DFT results

TiNbN₂ (P-6m2), +1% strain applied along the [0001] axis
functional: optB88-vdW
volume: 10.3 Å³ per atom

Sn₂GeSiO₈ (I-4)
functional: rigid-ion Morse (force field)
volume: 10.5 Å³ per atom